Computed values

[PBEsol ΔSCF on r²SCAN+rVV10 geometries] α-cristobalite SiO2(101) with 4.9 single silanols per nm², Xe atom (in FXe; bonded to F, and to O of the surface) of reacted XeF2 (split into FHOXe (with OH from the slab, with no bond to the surface) and F (on Si)), coverage 0.61 per nm² (remark: its lab check passed, but had no case like this; other products may be lower; less sure, as electrons probably drifted into a level that the hole pulls down): BE(Xe 3d5/2) relative to E_vac of the surface prior to adsorption (single-line experimental calibration) = 677.96 eV